Simulation summary

Within ωB97M-V//r²SCAN+rVV10, SiH2I2 on partially silylated alpha-cristobalite SiO2(101) with 2.4 OSiMe3 and 2.4 OH per nm² (associative (non-dissociative) adsorption at 0.61 nm⁻²) (remark: not checked against measurements; one of several forms of this termination) is found to have a binding energy to the surface (negative if bound) of -0.56 eV.
gaseous Ge(SiH3) (name: (silyl)germanium) was studied in ωB97M-V without VV10//ωB97X-D3(BJ), where its magnitude of the dipole moment equals 0.60 D.
A Ga atom (bonded to 4 O at 1.83 to 1.91 Å) in amorphous InGaZnO_x (In/Ga/Zn molar ratio 1/3/2) (quenched sample no. 5, free of defects) was studied in HSE06 on r²SCAN geometries (remark: such values missed their lab check; a learned potential made the glass; the sign means little, as η is near 1), where its C_Q (e²qQ/h) of ⁷¹Ga equals -11.7 MHz.
Within GGA-PBEsol, the open [11-2] step on the (111) surface of aluminum (Al) (Fm-3m) (non-reconstructed (465) vicinal slab, 1 ML step height, 14.2 Å terrace width) (remark: the same calculation in r2SCAN+rVV10 missed its lab check) is found to have an energy to form one repeat length of step edge of 462 meV and a step energy per unit length of 93.9 meV/Å.
One H2 molecule in InGaZnO4 in the amorphous state (at the bottleneck of one simulation cell, in a ring of 2 Ga, 1 In, 1 Zn and 4 O atoms, centered 1.75 Å from the nearest atom of the unperturbed glass, shortest contact H–O 1.88 Å) was studied in r²SCAN+rVV10 (remark: a learned potential made the glass; for the intact gas, which may also react with the glass; a lower path may be missing), where its distance covered in the barrier-crossing hop equals 3.6 Å, its maximum host-atom displacement between the endpoints of the migration step equals 0.8 Å, its ΔE‡ for that one hop from the shallower to the deeper site (coarser settings) equals 0.47 eV and its energy barrier for that single jump from its lower-energy side at coarser settings equals 0.91 eV.
The complex formed by a Si-for-Hf substitution and a N interstitial defect in m-hafnium oxide (charge 0, spin 1/2, about C1 symmetry, nucleus: Hf with 6 O at 2.03 to 2.21 Å and 1 N at 2.32 Å, 2.32 Å from the atom with the most spin) was studied in HSE (remark: this charge is never the stable one), where its spin density integrated over the atom's Voronoi cell equals -0.001 electrons and its Nd↑ − Nd↓ in the atom's PAW sphere equals -0.003 electrons.
The etch step (*Si)3Si(CH3) + H2O(g) + H2O(g) → (*Si)3Si(OH) + CH4(g) + H2O(g) (H2O replacing CH3, with a second H2O as the proton's relay) on Si(111), with one CH3 on each top Si atom (1.15 nm² cell) was studied in HSE06-D3(BJ)//r²SCAN+rVV10 with a ωB97M-V cluster correction (remark: not checked against measurements), where its ΔE_ads of the co-adsorbed reactant pair (negative if favorable) equals -0.42 eV, its ΣE(isolated products) − ΣE(isolated reactants) equals -0.88 eV, its final-state energy relative to the separated reactants (products still adsorbed) equals -1.24 eV and its energy cost of releasing both volatile products from the surface into the gas phase equals 0.37 eV.
solid W(C9H14Si)(CO)3 (C9H14Si has SMILES C[Si](C)(C)c1ccccc1) (molecular crystal, sp. gr. P-1, Z(primitive) = 2, assumed isotypic with the Mo analogue) was studied in rev-vdW-DF2, where its density ρ equals 2.068 g cm⁻³.
Within r²SCAN, a P interstitial defect in monoclinic zirconia (P2_1/c) is found to have a nearest-neighbour P–O distance, charge state +5 of 1.52 Å, a nearest-neighbour P–O distance, charge state +3 of 1.59 Å, a nearest-neighbour P–O distance, charge state +1 of 1.71 Å, a nearest-neighbour P–O distance, charge state -1 of 1.75 Å and a nearest-neighbour P–Zr distance, charge state -3 of 2.44 Å.
gaseous Cu(dmap)2⁻ (rearranged, anion of: bis(1-dimethylamino-2-propoxo)copper) was studied in ωB97M-V//ωB97X-D3(BJ), where its ground-state multiplicity equals 1.
Within harmonic transition-state theory on r²SCAN+rVV10//rev-vdW-DF2, HCOOH* dissociation to COOH* + H* on F/Ir(111) with 11.6 F atoms/nm² (1.03 nm² surface supercell) (remark: the same calculation in rev-vdW-DF2 missed its lab check on clean surfaces' barriers) is found to have a log10 of the rate constant of the forward reaction in s⁻¹ at 200 °C of 4.3, a log10 of the rate constant of the forward reaction in s⁻¹ at 300 °C of 5.7, a log10 of the rate constant of the forward reaction in s⁻¹ at 400 °C of 6.7 and a log10 of the reverse rate coefficient in s⁻¹ per surface site at 300 °C, for unit coverages of the reacting species of 2.6.
free-standing TiO2(100) (α-PbO2-type parent phase, Pbcn, No. 60, thickness of 5 cation layers) (hkl relative to a 4.5 Å × 5.5 Å × 4.9 Å cell, unpassivated) was studied in r²SCAN on r²SCAN+rVV10 geometries (remark: not checked against measurements; these methods wrongly put other TiO2 phases below rutile), where its energy with the rutile-structured bulk (P42/mnm) taken as zero equals 475.2 meV per cation and its E_rel of the parent bulk (ref. bulk rutile, P42/mnm) equals -19.5 meV per cation.
the cyclo-CCHCHCHCH adsorption structure on TiN(100) with N/Ti surface termination was studied in rev-vdW-DF2, where its adsorbate net charge from Bader charge analysis equals -0.98 e, its work function shift on adsorption at 1 adsorbate per 1.07 nm² equals 0.79 eV and its largest harmonic frequency of the adsorbed species equals 3104 1/cm.
Within HSE06 + one-dimensional multiphonon theory, an Al-for-In substitution in cubic indium oxide (In site type: 6 × O at mean 2.18 Å, spin polarization 1 μB at q = +1 and 0 μB at q = 0, metastable minimum used for q = +1) (remark: other routes probably dominate; such values missed their lab check badly, and real capture can be far faster) is found to have an electron capture cross section by direct multiphonon emission at 300 K for the defect in charge state +1 of 2.6e-18 cm², an electron capture cross section by direct multiphonon emission at 150 K for the defect in charge state +1 of 4.7e-19 cm², an electron capture cross section by direct multiphonon emission at 450 K for the defect in charge state +1 of 8.2e-18 cm², an electron capture coefficient Cn at 300 K by direct multiphonon capture, initial charge state +1 of 6.6e-11 cm³/s and an activation energy of the electron capture cross-section near 300 K, charge state +1 of 0.08 eV.
Within HSE06-D3(BJ)//r²SCAN+rVV10, the ligand transfer O* + CCl4 → O-CCl3* + Cl*, which hands Cl to a top Al atom (originally bonded to 3 O) on clean α-Al2O3(0001) (surface unit cell of 1.37 nm²) (remark: not checked against measurements; the saddle may be that of another motion) is found to have a forward activation barrier starting from the adsorbed reactant of 0.63 eV, an ETS − E_separated reactants of -0.21 eV and an effective activation energy Ea,eff (largest uphill climb from any state to a later one) of 0.63 eV.
Within r²SCAN, an O atom (bonded to 3 In and 1 Zn at 2.06 to 2.20 Å) in amorphous InGaZnO_x (In/Ga/Zn molar ratio 4/2/3) (quenched sample no. 1, free of defects) (remark: such values missed their lab check; a learned potential made the glass) is found to have a NQCC C_Q for ¹⁷O of 1.92 MHz and an asymmetry parameter η of the electric field gradient tensor of 0.41.
Within LAK on r²SCAN geometries, a Zn atom (bonded to 5 O at 1.94 to 2.47 Å) in In-Zn-O in the amorphous phase (In:Zn at. ratio 1:3) (quenched sample no. 3, free of defects) (remark: such values missed their lab check; a learned potential made the glass) is found to have a ⁶⁷Zn quadrupolar coupling constant C_Q of -15.7 MHz.
Within RPBE//rev-vdW-DF2, the fragmentation of adsorbed Mo(CO)6 into Mo(CO)5 and CO adspecies on Si-terminated t-MoSi2(112) (remark: the reactant is unbound in this method, so this means little) is found to have an activation energy (Ea) relative to the adsorbed reactant state of 0.82 eV.
Within r²SCAN, monoclinic P21/c ZrO2 with 6.25% cation-site Sr doping and 3.12% of O sites vacant for charge compensation (fully relaxed, single Zr30Sr2O62 SQS) is found to have a mean static relative permittivity at constant strain of 21.0, a minimum principal value of the static relative permittivity tensor at fixed strain of 17.9, an intermediate principal static dielectric constant (strain-clamped) of 21.3 and a maximum principal value of the clamped static dielectric tensor (constant strain) of 23.9.
a Ga dangling bond back-bonded to three N atoms near the interface of Si3N4 on the polar faces of GaN (0.6 Å into the GaN from interface 1, the Ga face, (0001), of GaN against Si3N4, total charge 0, reaction: Ga-H + H′2 → Ga-H′ + HH′) was studied in HISS + transition-state theory with a kT/h prefactor (remark: one path at one site in one model; not checked against measurements), where its log10 of the forward rate constant (s⁻¹) from the ZPE-corrected barrier at 125 °C equals -0.8, its log10 of the forward rate constant (s⁻¹) from the ZPE-corrected barrier at 400 °C equals 5.0, its log10 of the reverse-reaction rate per second with zero-point vibrational energy correction, 125 °C equals -0.8 and its log10 of the reverse-reaction rate per second with zero-point vibrational energy correction, 400 °C equals 5.0.
Within rev-vdW-DF2, substitutional Ge at the Si site 1.9 Å below the Co/Si-terminated CoSi2(110) surface (remark: this method missed its lab check on pure metals) is found to have an E_sub (Ge replacing Si, solid Ge and Si as references) of 0.69 eV and an energy change on moving the impurity to this site from an equivalent site 3.8 Å below the surface of 0.00 eV.
Within r²SCAN+rVV10//rev-vdW-DF2, CCHC on CO-precovered Rh(111) (4.0 CO/nm²) (1.01 nm² surface supercell) (remark: the same calculation in rev-vdW-DF2 missed its lab check on clean surfaces; the slab's lower magnetic state isn't used) is found to have a formation energy referenced to gas-phase CH4 and H2 of 4.22 eV and a change in adsorption energy relative to the clean surface (positive = weaker binding) of 0.07 eV.
the oxidation of the Si-Si linkage in SiH2(OH)-Si(SiH3)3 (a molecular model of silicon) in aqueous media with H2O2 as the oxidant (microsolvated by 3 additional H2O, c(etchant) = 1 mol/L, oxidation in multiple steps) was studied in PBE0-D3(BJ)/SMD//B3LYP-D4 (remark: this method missed its lab check), where its ΔG(separated reactants → reactant complex) at 25 °C equals 16.1 kJ/mol, its ΔG_TS1 referenced to the separate reactants (Si–O bond making and H transfer, T = 25 °C) equals 69.3 kJ/mol, its Gibbs free energy change from the separated reactants to the second intermediate, an adduct, at 25 °C equals 39.8 kJ/mol, its Gibbs energy of the third transition state relative to the separated reactants (Si-O forms, Si-Si breaks, O-O breaks and H transfer, 25 °C) equals 69.3 kJ/mol and its product-complex free energy at 25 °C, referenced to the free reactants equals -459.5 kJ/mol.
The reaction C7H5O* + H2 → benzaldehyde + H* at a full inhibitor layer of benzaldehyde (bound by benzaldehyde → C7H5O* + ½ H2; 2.0 per nm²) on bare Mo(110) (1.54 nm² cell, gas at 10 Pa) was studied in transition-state theory on rev-vdW-DF2//r²SCAN+rVV10 (remark: r2SCAN+rVV10 missed its lab check on layers' densities and losses; a barrierless path may exist; the saddle covers only part of the step; the saddle may be that of another motion; the top comes before the co-reactant splits), where its Arrhenius parameter Ea for the rate constant from the adsorbed state at 250 °C equals 0.24 eV, its log k (base 10, k in s⁻¹) for the surface reaction from the adsorbed state at 250 °C equals 11.9, its base-10 logarithm of the reverse rate coefficient in s⁻¹ at 250 °C equals 6.3 and its log10 of the reaction probability per surface collision at 250 °C equals -23.1.